| crystal | case | method | remark | bond length O-Si [Å] | bond length O-B (to the adsorbate) [Å] |
|---|---|---|---|---|---|
| dehydrated amorphous SiO2 surface exposing strained silicon atoms and bearing 1.4 free OH groups per square nanometer | surface O atom (bonded to Si, and to B of the adsorbate; 0.9 Å below the adsorbate-free surface's top heavy atom) beside reacted BCl3 (split into BCl2 (on O) and Cl (on Si)), surface coverage 0.69 nm⁻² | r2SCAN+rVV10 | one small patch, and a learned potential made the glass; the surface is metastable, as it has a lower form; other products may be lower | 1.64 | 1.33 |